DFT results

- platinum titanium molybdenum sulfide PtTiMoS₆ [P3m1]: r2SCAN+rVV10 formation energy -0.92 eV/atom
- HfB12 [Fm-3m]: DFT-r2SCAN formation energy -0.20 eV/atom
- Lu-Co compound LuCo₅ [P6/mmm]: DFT-r2SCAN formation energy -0.13 eV/atom
- C₁₆H₂₂Br₆F₂N₂Sn [P-1]: r2SCAN+D3(BJ) (remark: doubtful: the cell isn't fully relaxed) formation energy -0.38 eV/atom
- Mn-Fe compound Mn₅Fe₃ [Cmmm]: MACE-MPA-0 (machine-learned potential) formation energy 0.01 eV/atom
- AgCl4 [C2/m]: r2SCAN+D3(BJ) formation energy -0.32 eV/atom
- niobium tin sulfide NbSn₂S₆ [P-31m]: MS2 (remark: doubtful: it includes the strain energy of another functional's geometry) formation energy -0.64 eV/atom
- Nb-Ag compound NbAg [P4/mmm]: AM05 formation energy 0.24 eV/atom
- silver copper aluminum sulfide AgCuAl₂S₄ [I-42m]: PET-MAD-S 1.6 (machine-learned potential) formation energy -0.93 eV/atom
- silver copper aluminum telluride AgCuAl₂Te₄ [I-4]: AM05 formation energy -0.23 eV/atom
- Ti-Ta-Ni-Al compound TiTa₂NiAl₈ [Fmmm], ordered, space group Fmmm, 80% unlike pairs: GAM (remark: doubtful: it includes the strain energy of another functional's geometry) formation energy -0.26 eV/atom
- rhodium palladium nickel germanide RhPdNi₂Ge₂ [P4mm]: DFT (LDA) (remark: doubtful: it includes the strain energy of another functional's geometry) formation energy -0.49 eV/atom
- carbonyl sulfide (COS) [R3m]: DFT-PBEsol (remark: doubtful: it includes the strain energy of another functional's geometry) formation energy -0.44 eV/atom
- MnFe3PtNi [Pm]: DFT (LDA) (remark: doubtful: it includes the strain energy of another functional's geometry) formation energy 0.07 eV/atom
- In₂Al₂NAs₃ [P3m1]: vdW-DF-C09 formation energy -0.24 eV/atom
- Au-In-Sn compound Au₂InSn [R3m]: optB88-vdW (remark: doubtful: it includes the strain energy of another functional's geometry) formation energy -0.03 eV/atom
- Hf₂Pt₃S₅Se₅ [P3m1]: r2SCAN+D3(BJ) formation energy -0.96 eV/atom
- La-Ag-Al-Pb compound LaAg₂AlPb [I4₁/amd]: PET-MAD-S 1.6 (machine-learned potential) formation energy -0.37 eV/atom
- TaAg3 [Pm-3m]: SevenNet-0 (machine-learned potential) formation energy 0.41 eV/atom
- sodium orthoantimonate (Na₃SbO₄) [P-43n]: DFT (LDA) (remark: doubtful: it includes the strain energy of another functional's geometry) formation energy -1.73 eV/atom; vs measured: Na3SbO4 (phase not stated): formation enthalpy = -352 kcal/mol, or -1.91 eV/atom (298 K)
- Co-Pt-Cu compound Co₂Pt₂Cu₃ [C2/m]: DFT-HSE06 (remark: doubtful: it includes the strain energy of another functional's geometry) formation energy -0.15 eV/atom
- CrTi₃C₂N₂ [P3m1]: DFT-PBEsol formation energy -0.83 eV/atom
- La-Pt-Zn compound La₂Pt₃Zn₃ [Amm2]: optB88-vdW formation energy -0.76 eV/atom
- Fe6IrPdAl8 [I4/mmm]: PET-OMat-S (machine-learned potential) formation energy -0.47 eV/atom